crystal & symmetry & system & method & remark & result \\
\hline
MgSe$_{2}$Zn & #26 & conduction-band electrons & HSE06 + SOC & - & Seebeck coefficient at 900 K (doping 1e+18 per cm³) -416 μV/K; Seebeck coefficient at 900 K (doping 1e+19 per cm³) -226 μV/K; Seebeck coefficient at 900 K (doping 1e+20 per cm³) -80 μV/K \\
NiO$_{6}$TeZr & #163 & - & r²SCAN+U & - & rms displacement at 298 K (Ni, c) 0.081 Å; rms displacement at 298 K (Ni, perpendicular to c) 0.082 Å; rms displacement at 298 K (Zr, c) 0.124 Å; rms displacement at 298 K (Zr, perpendicular to c) 0.064 Å; rms displacement at 298 K (Te, c) 0.066 Å; rms displacement at 298 K (Te, perpendicular to c) 0.058 Å \\
Mg2SiO4 & Fd-3m & at 600 K & r²SCAN & - & frequency below which heat is carried in 100 nm grains (50%) 194 cm-1; frequency below which heat is carried in 100 nm grains (90%) 390 cm-1 \\
Ge$_{3}$Si$_{13}$ & #1 & - & r²SCAN + SOC & The undoped crystal's own electrons and holes change the coefficient by 10 μV/K or more up to 10¹⁹ per cm³ at 900 K, and the second set's often at heavier doping and lower temperature too. Those values hang on the gap, and on giving electrons and holes the same relaxation time. r2SCAN usually makes a gap too narrow. HSE06 gives these bands a gap of 1.06 eV & undoped Seebeck coefficient (600 K) -48 μV/K; undoped Seebeck coefficient (900 K) -13 μV/K \\